Calculated properties

CdSnS2 [R-3m]
functional: HSE06
V/N: 22.4 Å³/atom

marcasite-type RuN2, at a pressure of 6 GPa
functional: r2SCAN
V/N: 8.8 Å³/atom

BaSn2Te3 [P-3m1]
functional: r2SCAN
V/N: 36.3 Å³/atom

Gd2MnCo2 [Immm]
functional: HISS
remark: not the ground state; doubtful: it relaxed to a cell whose proportions differ from the given one's by over 8%
V/N: 22.7 Å³/atom

Pd4PtAg4 [I4/mmm], +1% [001] uniaxial strain
functional: PET-OMat-S (machine-learned potential)
V/N: 16.3 Å³/atom

Sc2S3 [R-3]
functional: r2SCAN
V/N: 21.7 Å³/atom

ordered Mg3Ga0.5Al0.5 [Amm2]
functional: PBEsol
V/N: 20.5 Å³/atom

HfZr2NbN4 [I4/mmm]
functional: r2SCAN
V/N: 11.6 Å³/atom

In2SnI4 [C2/m], at a pressure of 0.5 GPa
functional: PET-OMAD-S (machine-learned potential)
V/N: 35.8 Å³/atom

In2TeS4 [C2/m], -0.75% (001) biaxial strain
functional: MACE-MPA-0+D3(BJ) (machine-learned potential)
V/N: 25.5 Å³/atom

SnPb3C2Ge2 [Pmm2]
functional: PBEsol
V/N: 23.9 Å³/atom

NiAu3 [P4/mmm]
functional: EAM (force field)
V/N: 15.5 Å³/atom